First-principles data

Within LAK on r²SCAN geometries, an O atom (bonded to 1 In, 1 Ga and 1 Zn; 2.96 Å from the defect) at interstitial H (charge -1; as H on metal; nearest metals Zn at 1.6 Å, Ga at 2.0 Å, Zn at 3.0 Å, Zn at 3.1 Å and In at 3.2 Å) in amorphous InGaZnO4 of low density (5.53 g/cm³) (remark: such values missed their lab check; a learned potential made the glass; usually not the lowest form at this charge) is found to have a quadrupole coupling C_Q of ¹⁷O of 4.61 MHz.